amorphous indium-zinc oxide (1:3 In:Zn), O atom (neighbours Zn at 1.91 Å (which has 4 O), Zn at 1.93 Å (4 O), In at 2.15 Å (4 O); 3.33 Å from the defect) at an O vacancy holding one H (charge -1; as H on metal; the missing O was bonded to 3 In and 1 Zn; nearest metals In at 1.6 Å, In at 2.0 Å, Zn at 2.3 Å, In at 2.7 Å and In at 3.6 Å) / r2SCAN ΔSCF (remark: not checked against measurements; a learned potential made the glass; it may ionize in a larger cell; metals trap two of the electrons, and in HSE06 such forms are almost never as stable as charge +1; without the cell's charged background, about 0.2 eV higher per unit of positive charge) / O 1s core-level binding energy shift relative to the O average in the defect-free film -1.40 eV
amorphous indium-gallium oxide (1:2 In:Ga), O atom (neighbours Ga at 1.88 Å (which has 5 O), Ga at 2.08 Å (5 O), In at 2.17 Å (5 O), In at 2.34 Å (5 O); 1.56 Å from the defect) at an O vacancy (charge +2; the missing O was bonded to 2 In and 1 Ga; nearest metals Ga at 2.0 Å, In at 2.1 Å, In at 2.5 Å, In at 3.0 Å and In at 3.2 Å) / HSE06 ΔSCF on r2SCAN geometries (remark: not checked against measurements; a learned potential made the glass; without the cell's charged background, about 0.2 eV higher per unit of positive charge) / O 1s core-level binding energy shift relative to the O average in the defect-free film 0.54 eV
bare Mo(110) surface, O atom (in C11H10Co2O5; bonded to C, and to 3 Mo of the surface) of the adsorbed product of the step CCTBA → CO* + C11H10Co2O5* (CCTBA dissociates at its Co-C bond), coverage 0.89 per nm² / PBEsol ΔSCF on r2SCAN+rVV10 geometries (remark: not checked against measurements; the product may have lower forms) / ΔE_B(O 1s) + Φ(adsorbate-free surface), relative to gaseous Co2(CO)6(HC≡CtBu), O bonded to C -2.71 eV
non-crystalline Al₂O₃ layer over a non-crystalline In₃GaZn₂O₈ underlayer, O atom (bonded to 1 H at 0.99 Å, 1 Al at 1.94 Å and 1 In at 2.27 Å; bonded to the added H; 0.6 Å into the amorphous In3GaZn2O8 from the interface) at an In vacancy with added H (charge 0; 1.7 Å into the amorphous In3GaZn2O8 from the interface) in a stack / r2SCAN ΔSCF on HSE06 geometries (remark: atoms' shifts narrowly missed their lab check; one small model of the interface) / oxygen 1s binding energy minus its average over the interior of the amorphous In₃GaZn₂O₈ lacking the defect 0.98 eV
amorphous In-Ga oxide (In:Ga = 3:1), O atom (neighbours In at 2.12 Å (which has 5 O), In at 2.12 Å (6 O), In at 2.18 Å (5 O); 2.54 Å from the defect) at an O vacancy holding one H (charge +1; as H on metal; the missing O was bonded to 3 In and 1 Ga; nearest metals Ga at 2.0 Å, In at 2.1 Å, In at 2.2 Å, In at 2.4 Å and In at 3.6 Å) / LAK ΔSCF on r2SCAN geometries (remark: not checked against measurements; a learned potential made the glass; without the cell's charged background, about 0.2 eV higher per unit of positive charge) / O 1s core-level binding energy shift relative to the O average in the defect-free film -0.18 eV
A-lanthanum oxide, Zr_La–Hᵢ center, charge -2, atom: O with 1 Zr at 2.13 Å and 4 La at 2.73 to 2.75 Å, 2.1 Å from the defect / PBEsol ΔSCF on r2SCAN geometries (remark: such values missed their lab check) / O 1s core-level shift relative to the same site in the perfect crystal 0.30 eV / O 1s BE shift referenced to the mean over O sites in the pristine host 0.04 eV
bare Cu(111) surface, O atom (in C10H14CuO4; bonded to C and Cu; one of 2 alike) of the adsorbed product of the step Cu(acac)2 → Cu(acac)* + acac*, coverage 1.14 per nm² / r2SCAN ΔSCF on r2SCAN+rVV10 geometries (remark: not checked against measurements; the product may have lower forms) / work-function-corrected O 1s binding energy shift vs. O with 2 bonded H neighbours in H₂O vapour (Φ of the adsorbate-free surface added) -4.09 eV / initial-state O 1s binding energy shift (vs. O bound to 2 H in gaseous H₂O, work function of the adsorbate-free surface added) 0.77 eV / final-state (FS) term of the O 1s CLS (ref. O bound to 2 H in H₂O gas, adsorbate-free surface WF added) -4.86 eV
amorphous In-Zn oxide (In:Zn = 1:5), O atom (neighbours Zn at 1.91 Å (which has 4 O), Zn at 1.94 Å (4 O), Zn at 2.00 Å (4 O), Zn at 2.01 Å (3 O); 2.55 Å from the defect) at interstitial H (charge -1; as H on metal; nearest metals Zn at 1.7 Å, Zn at 1.8 Å, Zn at 2.2 Å, Zn at 2.7 Å and Zn at 2.7 Å) / r2SCAN ΔSCF (remark: not checked against measurements; a learned potential made the glass; usually not the lowest form at this charge; without the cell's charged background, about 0.2 eV higher per unit of positive charge) / O 1s core-level binding energy shift relative to the O average in the defect-free film 0.11 eV
amorphous In-Ga-Zn oxide (In:Ga:Zn = 5:1:3), O atom (of a hydroxyl; neighbours In at 2.21 Å (which has 6 O), In at 2.24 Å (5 O), In at 2.37 Å (6 O); H at 0.992 Å; 0.99 Å from the defect) at interstitial H (charge +1; as a hydroxyl; nearest metals Ga at 2.5 Å, In at 2.6 Å, In at 2.6 Å, In at 2.9 Å and In at 3.1 Å) / r2SCAN ΔSCF (remark: a learned potential made the glass; without the cell's charged background, about 0.2 eV higher per unit of positive charge) / O 1s core-level binding energy shift relative to the O average in the defect-free film 1.40 eV
amorphous In-Zn oxide (In:Zn = 5:1), O atom (neighbours In at 2.17 Å (which has 6 O), In at 2.18 Å (4 O), In at 2.21 Å (6 O), In at 2.25 Å (5 O); 2.41 Å from the defect) at an O vacancy (charge 0; the missing O was bonded to 4 In; nearest metals In at 1.9 Å, In at 1.9 Å, In at 2.3 Å, In at 2.4 Å and In at 3.8 Å) / LAK ΔSCF on r2SCAN geometries (remark: not checked against measurements; a learned potential made the glass; it may ionize in a larger cell) / O 1s core-level binding energy shift relative to the O average in the defect-free film 0.35 eV
SiO₂/Si(001) stack, O atom (bonded to 2 Si at 1.60 to 1.73 Å with an angle of 137°; 3.7 Å from the defect's centre; 0.2 Å into the amorphous SiO2 from the interface) at a regular Si-Si bond with added H (charge -1; 0.3 Å into the amorphous SiO2 from the interface) in a stack / r2SCAN ΔSCF on HSE06 geometries (remark: atoms' shifts narrowly missed their lab check; one small model of the interface; the passivant doesn't stay bonded at the defect) / defect-induced shift in the O 1s binding energy of the same atom -1.23 eV
amorphous InGaZnO_x (In/Ga/Zn molar ratio 1/1/2), O atom (neighbours Ga at 1.88 Å (which has 4 O), Zn at 1.99 Å (4 O), Zn at 2.01 Å (4 O), Zn at 2.02 Å (4 O); 2.99 Å from the defect) at an O vacancy holding one H (charge +1; as H on metal; the missing O was bonded to 2 Ga and 1 Zn; nearest metals Ga at 1.8 Å, Zn at 2.2 Å, Ga at 2.9 Å, Zn at 3.1 Å and Zn at 3.2 Å) / r2SCAN ΔSCF (remark: not checked against measurements; a learned potential made the glass; includes a lasting rearrangement of the glass; without the cell's charged background, about 0.2 eV higher per unit of positive charge) / O 1s core-level binding energy shift relative to the O average in the defect-free film 1.15 eV
amorphous In-Zn oxide (In:Zn = 1:1), O atom (neighbours In at 2.03 Å (which has 5 O), In at 2.12 Å (5 O), In at 2.20 Å (6 O); 2.98 Å from the defect) at interstitial H (charge -1; as H on metal; nearest metals In at 1.8 Å, Zn at 2.6 Å, In at 3.1 Å, Zn at 3.1 Å and Zn at 3.1 Å) / LAK ΔSCF on r2SCAN geometries (remark: not checked against measurements; a learned potential made the glass; usually not the lowest form at this charge; without the cell's charged background, about 0.2 eV higher per unit of positive charge) / O 1s core-level binding energy shift relative to the O average in the defect-free film -0.59 eV
alpha-alumina, Ca_Al–Si_Al center, charge 0, atom: O with 1 Si at 1.83 Å, 2 Al at 1.84 to 1.90 Å and 1 Ca at 2.33 Å, 1.8 Å from the defect / r2SCAN ΔSCF (remark: such values missed their lab check) / O 1s core-level binding energy shift from the defect-free crystal -0.05 eV / O 1s initial-state CLS vs. defect-free bulk 0.03 eV / ΔE_B(O 1s) due to final-state effects (vs. the pristine host) -0.08 eV
Al₂O₃ on In₀.₅Ga₀.₅As(001) with As termination, O atom (bonded to 3 Al at 1.72 to 1.93 Å; 4.1 Å from the defect's centre; 3.3 Å into the amorphous Al2O3 from the interface) at an O vacancy (charge 0; 2.8 Å into the amorphous Al2O3 from the interface) in a stack / PBEsol ΔSCF on HSE06 geometries (remark: atoms' shifts narrowly missed their lab check; one small model of the interface; the alloy is an ordered stand-in) / oxygen 1s binding energy minus its average over the interior of the amorphous Al₂O₃ lacking the defect -0.34 eV / initial-state (IS) core-level shift ΔE_IS of O 1s, with the mean binding energy inside the defect-free amorphous Al₂O₃ taken as zero -0.31 eV / final-state contribution to the O 1s core-level shift relative to the mean line inside defect-free amorphous Al₂O₃ -0.03 eV
α-cristobalite SiO2(101) with 4.9 single silanols per nm², O atom (in C2H6GaO3; bonded to O and Ga; accepting an H bond from O) of the adsorbed product of the step O-GaMe2* + O3 → O-GaMe(OOOMe)* (earlier: GaMe3 binds at O-H and loses Me as CH4), coverage 0.61 per nm² / r2SCAN ΔSCF on r2SCAN+rVV10 geometries (remark: not checked against measurements; the product may have lower forms) / O 1s binding energy shift relative to O bonded to O in gas-phase O₃ -3.98 eV / O 1s initial-state shift vs O bound to O in gaseous O₃ -1.98 eV / screening contribution to the O 1s binding energy shift vs. O bonded to O in gaseous O₃ -2.00 eV